First-principles data

gas-phase reaction Al(CH2CHCH2)Cl2 → AlHCl2 + CH2CCH2 / PBE0-D3(BJ) (remark: not checked against measurements) / ΔH_r(T = 298 K): 179.9 kJ/mol / entropy of reaction at 298 K and 1 bar: 149 J/(mol K)
gas-phase reaction SiH3(NSi2H6) → SiH(NSi2H6) + H2, NSi2H6: disilylamido / CCSD(T)//PBE0-D3(BJ) / 298 K reaction enthalpy: 173.9 kJ/mol
gas-phase reaction GaMe2(NMe2) → GaHMe2 + MeN=CH2 / PBE0-D3(BJ) (remark: not checked against measurements) / 298 K reaction enthalpy: 152.7 kJ/mol / entropy of reaction at 298 K and 1 bar: 171 J/(mol K)
abstraction AlF3(g) + SiH3(g) → AlF2(g) + SiH3F(g) / CCSD(T)//ωB97X-D3(BJ) / ΔH_r(T = 298 K): 22.1 kJ/mol
the gas-phase reaction CoCp2 → Co + [CH]1[CH][CH][CH]([CH]2[CH][CH][CH][CH]2)[CH]1 / r2SCAN+rVV10//PBE0-D3(BJ) (remark: not checked against measurements; a ground state's spin is unsure) / ΔH_r(T = 298 K): 495.5 kJ/mol
gas-phase silylation MoH2Cp2 + SiH2Cl2 → MoH(SiHCl2)Cp2 + H2 / PBE0-D3(BJ)//ωB97X-D3(BJ) (remark: not checked against measurements) / ΔH_r(T = 298 K): -72.0 kJ/mol
the gas-phase reaction MoCl5 + SiH4 → MoHCl4 + SiH3Cl / ωB97M-V//PBE0-D3(BJ) (remark: not checked against measurements) / 298 K reaction enthalpy: -34.2 kJ/mol / reaction Gibbs free energy at 298 K and 1 bar: -44 kJ/mol / reaction Gibbs free energy at 500 K and 1 bar: -51 kJ/mol / reaction Gibbs free energy at 700 K and 1 bar: -56 kJ/mol
the gas-phase reaction TeH(iBu) → Te + isobutane / PBE0-D3(BJ) (remark: not checked against measurements; spin-orbit coupling is treated only roughly) / 298 K reaction enthalpy: 77.1 kJ/mol / entropy of reaction at 298 K and 1 bar: 108 J/(mol K)
gas-phase ligand exchange Ru(dmpd)2 + Al(CH3)3 → Ru(dmpd)(CH3) + Al(dmpd)(CH3)2, dmpd: 2,4-dimethylpentadienyl / ωB97M-V//ωB97X-D3(BJ) (remark: not checked against measurements) / ΔH_r(T = 298 K): 215.1 kJ/mol / reaction Gibbs free energy (T = 100 °C, p = 1 bar): 195.7 kJ/mol / reaction Gibbs free energy (T = 200 °C, p = 1 bar): 190.3 kJ/mol / reaction Gibbs free energy (T = 300 °C, p = 1 bar): 184.7 kJ/mol / reaction Gibbs free energy (T = 400 °C, p = 1 bar): 179.1 kJ/mol
gas-phase reaction SiH3(OiPr) → SiH3(OH) + propene / r2SCAN-D4//PBE0-D3(BJ) (remark: not checked against measurements) / 298 K reaction enthalpy: 65.2 kJ/mol
gas-phase reaction Al(dmap)I2 → Al(CH3N(CH2)CH2CH(CH3)O)I + HI, dmap: 1-dimethylamino-2-propoxide / CCSD(T)//PBE0-D3(BJ) (remark: not checked against measurements) / ΔH_r(T = 298 K): 280.4 kJ/mol
gas-phase formation of Ir(SiH3)(CO)3 and CH3CHCH2 from Ir(CH2CHCH2)(CO)3 and SiH4 by silylation / ωB97M-V//ωB97X-D3(BJ) (remark: not checked against measurements) / ΔH_r(T = 298 K): -23.8 kJ/mol / reaction Gibbs free energy (T = 100 °C, p = 1 bar): -45.0 kJ/mol / reaction Gibbs free energy (T = 200 °C, p = 1 bar): -50.4 kJ/mol / reaction Gibbs free energy (T = 300 °C, p = 1 bar): -55.7 kJ/mol / reaction Gibbs free energy (T = 400 °C, p = 1 bar): -60.9 kJ/mol